First-principles data

dissociative (e,2e) ionization of gas-phase Y(SH)3 to SH⁺ and neutral Y(SH)2; CCSD(T)//ωB97X-D3(BJ) (remark: not checked against measurements); thermochemical onset at 0 K 14.45 eV
clean Ru(0001) surface, C atom (in C2H5; bonded to 2 H and C, and to 3 Ru of the surface) of the adsorbed product of the step ZnEt2 → ZnEt* + Et*, coverage 0.99 per nm²; r2SCAN on r2SCAN+rVV10 geometries (remark: the product may have lower forms); C Bader charge (ground state) -0.31 e; final-state partial charge on C from Bader analysis, including the charge of the core hole -1.06 e; adsorbate Bader electron gain in the core-hole state (overstates charge transfer) 0.75